formula, space group, system, method, remark, result
non-crystalline In–Ga–Zn oxide with [In]:[Ga]:[Zn] = 1:2:1, -, "Ga atom (neighbours O at 1.84, 1.86, 1.90, 1.97 and 2.24 Å; nearest metal Zn at 2.95 Å; 4.84 Å from the defect) at an O vacancy (charge +1; the missing O was bonded to 2 Ga and 1 Zn; nearest metals Ga at 1.7 Å, Zn at 2.0 Å, Ga at 2.6 Å, Zn at 3.4 Å and Ga at 3.5 Å)", LAK on r²SCAN geometries, a learned potential made the glass; this form is never the stable one in HSE06, local s spin magnetization inside the PAW sphere 0.005 electrons; atomic p spin population (PAW sphere) 0.004 electrons; spin-up minus spin-down d occupation in the atom's PAW sphere 0.001 electrons
SiO2 on Si(110) (model 2), -, O atom (bonded to 1 Si at 1.53 Å; 0.0 Å from the defect's centre; 3.6 Å into the amorphous SiO2 from the interface) at an O dangling bond (backed by one Si) (charge -1; 3.6 Å into the amorphous SiO2 from the interface) in a stack, PBEsol ΔSCF on HSE06 geometries, atoms' shifts narrowly missed their lab check; one small model of the interface, "ΔBE (O 1s, same atom, with defect minus without) -4.83 eV; initial-state part of the defect-induced O 1s BE shift (same atom, with vs. without the defect) -3.89 eV; final-state contribution to the O 1s core-level shift relative to the same atom without the defect -0.94 eV"
an isolated pair of neutral Be and Hf atoms, -, "lowest electronic state found, relative to the separate atoms", scalar-relativistic Hartree-Fock, "not checked against measurements; lacks spin-orbit coupling, which matters here", potential energy of interaction with the atoms 0.7 Å apart 159.6 eV; potential energy of interaction with the atoms 0.8 Å apart 99.13 eV; potential energy of interaction with the atoms 0.9 Å apart 62.19 eV; potential energy of interaction with the atoms 1 Å apart 39.49 eV; potential energy of interaction with the atoms 1.1 Å apart 25.67 eV; potential energy of interaction with the atoms 1.2 Å apart 17.31 eV
CH₃I* on the Ni-terminated δ-Ni₂Si(100) surface (axes b < a < c), -, -, detailed balance with unit sticking on optB88-vdW//rev-vdW-DF2, the same calculation in rev-vdW-DF2 missed its lab check on binding energies, log10 of the desorption rate constant in s⁻¹ at 200 °C 4.4; log10 of the desorption rate constant in s⁻¹ at 300 °C 6.2; log10 of the desorption rate constant in s⁻¹ at 400 °C 7.5
SiO2 on Ge(001), -, O atom (bonded to 2 Si at 1.61 to 1.63 Å with an angle of 131°; 1.1 Å into the amorphous SiO2 from the interface) in a stack, r²SCAN ΔSCF on HSE06 geometries, atoms' shifts narrowly missed their lab check; one small model of the interface, oxygen 1s binding energy minus its average over the interior of the amorphous SiO₂ layer -0.56 eV
aqueous-phase conversion of [TeO(HO₂)₂(OH)₃]⁻ to [TeO(HO₂)₃(OH)₂]⁻ by H₂O₂ with release of H₂O, -, "ligand, in any protonation state: peroxide", DLPNO-CCSD(T)/CBS//B3LYP-D4 plus ωB97M-V/SMD solvation with no outer waters, "not checked against measurements, and ωB97M-V/SMD's mean absolute error on binding constants is 8.1 log units", logarithmic equilibrium constant log K at 25 °C -3.6
"dangling bond on a silicon atom with two Si and one O nearest neighbors, in the vicinity of the Al₂O₃/Si(001) interface", -, "0.6 Å into the Si from interface 1, the upper (001) face of Si against Al2O3, total charge 0, reaction: Si• + H2 → Si-H + H", HISS, "one path at one site in one model; the released atom ends up bonded, not free; may include a change elsewhere in the stack; the same calculation in HSE06 missed its lab check", energy of the reaction-path starting point relative to the neutral dangling bond and H₂ at infinite separation 0.15 eV; apparent reaction barrier measured from the isolated neutral dangling bond and gaseous H₂ 1.04 eV; reaction energy at infinite separation of reactants and products 1.00 eV
gaseous GeEtCl3, -, -, PBE0-D3(BJ), -, Ge-L bond length (L bound through C) 1.931 angstrom; Ge-L bond length (L bound through Cl) 2.137 angstrom; intrinsic atomic orbital (IAO) charge of the central Ge atom 1.03 e; QTAIM charge on the central Ge 1.84 e
the reaction MoOCl2* → MoCl2* + O* on Si-terminated hexagonal MoSi2(10-11), -, -, harmonic transition-state theory on optB88-vdW//rev-vdW-DF2, the same calculation in rev-vdW-DF2 missed its lab check on barriers; a bond is so stretched that an adsorbate may be little more than its pieces, "log10 of the reverse rate coefficient in s⁻¹ per surface site at 300 °C, for unit coverages of the reacting species 4.8"
gas-phase reaction Bi(NEtMe)3 + NH3 → Bi(NH2)(NEtMe)2 + HNEtMe, -, -, CCSD(T)//PBE0-D3(BJ), not checked against measurements; the barrier from the reactants' complex may be much higher, "ΔH‡ (298 K), one step, relative to separated reactants 60.4 kJ mol⁻¹"
hydrogenated amorphous silicon carbonitride (SiCN:H) with 39% H (modelled as Si36N22C28H54), -, "reaction Si-H + CH3OH → Si-OCH3 + H2 of one molecule with one Si-H bond, at one 1.49 Å bond picked as typical, with the attacked Si bonded to 1 H, 2 N and 1 C, and the leaving H to 1 Si", r²SCAN on r²SCAN+rVV10 geometries, not checked against measurements; the glass is a bond-switching model, insertion energy of the intact molecule from the gas phase to a site beside the bond in the empty glass -0.22 eV
gas-phase dissociative ionization e⁻ + Zn(NHMe)2 → Zn(NHMe) + NHMe⁺ (rearranged) + 2 e⁻, -, -, ωB97M-V//ωB97X-D3(BJ), not checked against measurements, thermochemical threshold Eth(0 K) 9.21 eV
a single Cu adatom on Ru(0001) with Pt in a quarter of its top layer, -, -, RPBE, not checked against measurements; the added element's arrangement is assumed, hopping diffusion barrier E_hop along the lowest-barrier direction 0.172 eV
diffusion of the Al vacancy along the Σ7 (321)[-111] symmetric tilt grain boundary in CsCl-type NiAl, -, -, r2SCAN meta-GGA, not checked against measurements, defect formation energy at the boundary minus that of the same defect in bulk NiAl -0.51 eV
coordination of the CH₂N₅⁻ anion to [Au(H₂O)₂]⁺ in water to yield neutral [Au(CH₂N₅)(H₂O)] and release one H₂O, -, "ligand, in any protonation state: 5-aminotetrazolate", ωB97M-V/SMD//B3LYP-D4 with 12 explicit outer waters, this method missed its lab check; the method's mean absolute error on like measurements is 1.8 log units, log₁₀ K_bind (25 °C) 13.7; standard molar Gibbs energy of reaction at 25 °C -78.4 kJ mol⁻¹
Mo(C₂H₅)F₂* dissociation into MoF₂* and C₂H₅* on Mo(110), -, -, RPBE//rev-vdW-DF2, -, reaction barrier measured from the adsorbed reactant 0.60 eV
"Si(100)-(2×1), with one H on each dimer atom", -, "etch step H2O2(g) → H2O (near the surface, with no covalent bond to it) + O (on its neighbour Si and the site's own Si), with the surface's Si-Si (the named bond) parted (the first reaction of H2O2 near the Si-Si back bond of (*Si)2(*SiH)SiF), 1.18 nm² cell", transition-state theory on rev-vdW-DF2//r²SCAN+rVV10, r2SCAN+rVV10 missed its lab check on barriers; another bond may react more easily, "log10 of the rate of passing over the activation barrier in s⁻¹ per available site, gas reactant at 1 Torr, 25 °C -0.8; log10 of the rate of passing over the activation barrier in s⁻¹ per available site, gas reactant at 1 Torr, 250 °C 0.3; log10 of the rate of passing over the activation barrier in s⁻¹ per available site, gas reactant at 1 Torr, 600 °C 1.1; log10 k_ads→TS (s⁻¹) at 25 °C, adsorbed state as reactant 4.6; log10 k_ads→TS (s⁻¹) at 250 °C, adsorbed state as reactant 7.8; log10 k_ads→TS (s⁻¹) at 600 °C, adsorbed state as reactant 9.5"
SiC (silicon carbide), P6₃mc, "substitutional Ti on the Si site at the Si-core 90° Shockley partial in the basal plane, 4H polytype, Burgers vector 1/3⟨1-100⟩, line along ⟨11-20⟩, glide plane (0001), core structure: glide set, with the single-period reconstruction, one defect per 12.3 Å of line", r2SCAN meta-GGA, this method missed its lab check in Si, "defect–dislocation binding energy for q = 0, positive for attraction 0.72 eV"
non-crystalline In–Ga–Zn oxide with [In]:[Ga]:[Zn] = 3:1:2, -, "O atom (bonded to 2 In and 2 Zn; 2.51 Å from the defect) at an O vacancy holding one H (charge -1; as H on metal; the missing O was bonded to 3 In and 1 Zn; nearest metals Zn at 1.7 Å, In at 2.1 Å, In at 2.4 Å, In at 2.5 Å and In at 3.5 Å)", HSE06 on r²SCAN geometries, "such values missed their lab check; a learned potential made the glass; it may ionize in a larger cell; metals trap two of the electrons, and in HSE06 such forms are almost never as stable as charge +1", ¹⁷O C_Q -1.72 MHz
InGaZnO₄ (IGZO), P2/m, "silicon-for-gallium substitution (SiGa), chemically ordered cations, lowest-energy relaxed structure in each charge state", HSE06 hybrid DFT, not checked against measurements, "change in defect formation energy at -1.5% volumetric strain under hydrostatic deformation, charge state +1, Fermi level at the VBM -15 meV; change in defect formation energy at +1.5% volumetric strain under hydrostatic deformation, charge state +1, Fermi level at the VBM 8 meV; ΔE_form (-2% biaxial strain, (001) plane, q = +1, EF at VBM) -358 meV; ΔE_form (+2% biaxial strain, (001) plane, q = +1, EF at VBM) 300 meV; ΔEf (q = +1, EF = E_VBM) at -1% strain under uniaxial stress along [100] -34 meV; ΔEf (q = +1, EF = E_VBM) at +1% strain under uniaxial stress along [100] 32 meV"
rutile-type TiO₂–SiO₂ superlattice with (100) interfaces, -, "alternating 5 and 1 cation planes, zero stress, space group P2/m, ideal rutile axes", PBEsol on r²SCAN+rVV10 geometries, not checked against measurements, a-axis Born effective charge averaged over the O atoms -2.82 e; site-averaged b-axis Born effective charge of oxygen -2.78 e; mean O Born charge Z* parallel to the c axis -3.53 e
the gas-phase dissociative electron attachment e⁻ + RhF2(NH2) → RhF2 + NH2⁻, -, -, PBE0-D3(BJ)//ωB97X-D3(BJ), not checked against measurements; a ground state's spin is unsure, thermochemical threshold Eth(0 K) 1.34 eV
Os₂Al₃, I4/mmm, missing osmium atom (VOs), r2SCAN meta-GGA, this method missed its lab check on diffusion in compounds; a lower path may exist; uses lower magnetic states in which it wasn't relaxed, "basal-plane migration energy 2.53 eV; basal-plane diffusion activation energy Q, E_f + Em, stoichiometric composition at 300 °C 4.39 eV"
CNH* dissociation to CN* and H* on C54-phase TiSi₂(131) with mixed Si/Ti termination (indexed with a < b < c), -, -, harmonic transition-state theory on rev-vdW-DF2, this method missed its lab check on barriers, "log10 of the forward rate constant in s⁻¹ at 200 °C 3.7; log10 of the forward rate constant in s⁻¹ at 300 °C 5.4; log10 of the forward rate constant in s⁻¹ at 400 °C 6.6; log10 of the reverse rate coefficient in s⁻¹ per surface site at 300 °C, for unit coverages of the reacting species 4.3"